Compound, Space group, System, experiment, Functional, Remark, Result
γ-cesium lead iodide, -, -1% (001) biaxial strain, -, PBEsol, -, lowest optical phonon at the zone centre (negative if imaginary) 16.90 cm⁻¹
Al3B2P3As2, R3m, "under biaxial strain of +1.5% in the (0001) plane, other dimensions fixed", -, HSEsol, -, lowest optical phonon at the zone centre (negative if imaginary) 69.93 cm⁻¹
cotunnite hafnium oxide, Pnma, -, -, HISS, -, lowest optical phonon at the zone centre (negative if imaginary) 84.11 cm⁻¹
NiCoScB2, I-4m2, -, -, PBEsol, -, lowest optical phonon at the zone centre (negative if imaginary) 235.6 cm⁻¹; resistivity from phonons at 300 K (in the basal plane) 11.52 μΩ cm; resistivity from phonons at 300 K (along c) 5.693 μΩ cm; electron-phonon coupling constant λ 0.241; electrons' mean free path at 300 K 12.08 nm
MnS2, P-3m1, -, -, BEEF-vdW, -, lowest optical phonon at the zone centre (negative if imaginary) 246.6 cm⁻¹
B-tantalum pentoxide, -, -1% (001) biaxial strain, "unstrained Ta2O5 (phase not stated): electronic permittivity 4.84 (refractive index squared), refractive index 2.28 (at 400 nm)", PBEsol, -, lowest optical phonon at the zone centre (negative if imaginary) 80.76 cm⁻¹; mean electronic relative permittivity 5.650; long-wavelength refractive index (mean over directions) 2.377
Ga3CuP2S2, P-4m2, -, -, HSE06, -, lowest optical phonon at the zone centre (negative if imaginary) 74.93 cm⁻¹
MgPbF6, R-3, -, -, r2SCAN, -, lowest optical phonon at the zone centre (negative if imaginary) -203.9 cm⁻¹; mean electronic relative permittivity 2.841; long-wavelength refractive index (mean over directions) 1.685
Al3P2As, I-4m2, external pressure of 3 GPa, -, r2SCAN, "doubtful: differences from other cells or methods may come from unequal k-meshes, smearings or other settings", lowest optical phonon at the zone centre (negative if imaginary) 111.2 cm⁻¹
ZnAgTi, P-6m2, keeping the HfAgZn lattice, -, r2SCAN, -, lowest optical phonon at the zone centre (negative if imaginary) 66.01 cm⁻¹
Sn3Te2Se, P-3m1, -, -, PET-OMat-S (machine-learned potential), -, lowest optical phonon at the zone centre (negative if imaginary) -33.97 cm⁻¹
Co3Si, P63/mmc, -1.2% axial strain in the [0001] direction, -, PET-MAD-S 1.6 (machine-learned potential), -, lowest optical phonon at the zone centre (negative if imaginary) 70.35 cm⁻¹
AgCuHgSnTe4, I-4, -, -, PBEsol, -, lowest optical phonon at the zone centre (negative if imaginary) 29.06 cm⁻¹
Cd3Ca2Se4Te, Cm, +0.75% axial strain in the [100] direction, -, HSE06, -, lowest optical phonon at the zone centre (negative if imaginary) 15.53 cm⁻¹
quartz-type aluminum arsenate, -, "under biaxial strain of +1.5% in the (0001) plane, other dimensions fixed", -, r2SCAN, -, lowest optical phonon at the zone centre (negative if imaginary) 47.40 cm⁻¹
ZnMg4S3Se2, R3m, "under biaxial strain of +1% in the (0001) plane, other dimensions fixed", -, r2SCAN, -, lowest optical phonon at the zone centre (negative if imaginary) 38.67 cm⁻¹; mean electronic relative permittivity 4.318; long-wavelength refractive index (mean over directions) 2.078; birefringence (extraordinary less ordinary index) -0.047
BSeCl, Amm2, -1% uniaxial strain along [010], -, HSE06+D3, -, lowest optical phonon at the zone centre (negative if imaginary) 60.14 cm⁻¹
Na2CsBN2, I4/mmm, -, -, LDA, -, lowest optical phonon at the zone centre (negative if imaginary) 101.1 cm⁻¹
Sn2RuMgO6, C2/m, -, -, r2SCAN, doubtful: it relaxed to a cell whose proportions differ from the given one's by over 8%, lowest optical phonon at the zone centre (negative if imaginary) -107.2 cm⁻¹
CuNiRhHf, Pmmm, +0.8% (001) biaxial strain, -, PBEsol, -, lowest optical phonon at the zone centre (negative if imaginary) 134.5 cm⁻¹
PtCu3, R-3m, -, -, r2SCAN, -, lowest optical phonon at the zone centre (negative if imaginary) -41.83 cm⁻¹
In3SbS2, Immm, external pressure of 0.5 GPa, -, PBEsol, -, lowest optical phonon at the zone centre (negative if imaginary) -28.36 cm⁻¹
Ga3Pt3Zr2Hf, Amm2, -, -, r2SCAN, -, lowest optical phonon at the zone centre (negative if imaginary) 91.81 cm⁻¹
sulfur, P3221, -0.75% axial strain in the [0001] direction, -, rVV10, doubtful: it relaxed to a cell whose proportions differ from the given one's by over 8%, lowest optical phonon at the zone centre (negative if imaginary) 18.61 cm⁻¹
HRhS2, Pmn21, +1% (010) biaxial strain, -, r2SCAN+D3(BJ), -, lowest optical phonon at the zone centre (negative if imaginary) 98.15 cm⁻¹
Ru2LaSiAs, I4mm, "under biaxial strain of +1% in the (001) plane, other dimensions fixed", -, PBEsol, -, lowest optical phonon at the zone centre (negative if imaginary) 112.4 cm⁻¹
AlIn4P4Sb, Imm2, -, -, PET-OMAD-S (machine-learned potential), -, lowest optical phonon at the zone centre (negative if imaginary) 40.14 cm⁻¹; mean lattice thermal conductivity at 300 K 10.24 W/(m K); mean lattice thermal conductivity at 300 K with a single isotope of each element 10.27 W/(m K)
PoAlGaS4, I-4, -, -, r2SCAN, -, lowest optical phonon at the zone centre (negative if imaginary) 96.75 cm⁻¹; mean electronic relative permittivity 6.217; long-wavelength refractive index (mean over directions) 2.493; birefringence (extraordinary less ordinary index) -0.409
A15 AuTa3, Pm-3n, +0.5% axial strain in the [001] direction, -, MACE-MPA-0 (machine-learned potential), -, lowest optical phonon at the zone centre (negative if imaginary) 52.57 cm⁻¹
Mg4Rb2KCsAs4, I4mm, -, -, HSE06, -, lowest optical phonon at the zone centre (negative if imaginary) 61.32 cm⁻¹
AlB4P3As2, R3m, external pressure of 6 GPa, -, PBEsol, -, lowest optical phonon at the zone centre (negative if imaginary) 77.18 cm⁻¹
LaAlSi, P-6m2, -, -, MACE-MPA-0 (machine-learned potential), -, lowest optical phonon at the zone centre (negative if imaginary) 102.2 cm⁻¹